(111) surface of iridium with 25% of its fcc hollows occupied by oxygen in a 2×2 superstructure, surface Ir atom (bonded to H and 9 Ir, and to Si of the adsorbate; 1.1 Å below the adsorbate-free surface's top heavy atom) beside reacted SiH3(NMe2) (split into C2H7NSi (on Ir and O), H (on Ir) and OH (with O from the slab, with no bond to the surface)), 0.98 nm⁻² coverage / r2SCAN+rVV10 (remark: other products may be lower) / Ir–H bond length 1.77 Å / shortest Ir–Ir bond length 2.70 Å / longest Ir–Ir bond 2.81 Å / Ir–Si(ads) bond length 2.32 Å